First-principles data

Calculations on Mg4SnGeSi2N8 (P1) with r2SCAN+D3(BJ)-ATM (remark: doubtful: it includes the strain energy of another functional's geometry) yield a ΔH_mix relative to Mg2GeSiN4 (P21) and Mg2SnSiN4 (P21) of 5.672 meV atom⁻¹.